1. orthorhombic O₅TiV₂(010) surface in #63, 9.6 Å thin film: hybrid DFT (HSE06) calculated Eg 2.10 eV
2. BiAlO3 in Pcca, (001) surface, 4.9 Å film: DFT (PBEsol) valence band maximum below the vacuum level 4.90 eV